First-principles data

Crystal & Space group & Theory & Result \\
\hline
Sn$_{5}$C$_{4}$O & #166 & DFT (LDA) & mean density of states in a window of roughly ±0.2 eV centred on E$_{F}$ 0.192 states/eV per atom \\
Ag$_{2}$Si$_{3}$ & #164 & PET-OMAD-S (machine-learned potential) & mean atomic volume 17.8 Å3/atom \\